Simulation summary

With HSE06, we obtain for KLiSe [P4/nmm] a theoretical bandgap of 3.62 eV. With HSE06, we obtain for Ca$_4$MgAl$_2$Si$_3$O$_{14}$ [#1] a theoretical bandgap of 6.04 eV.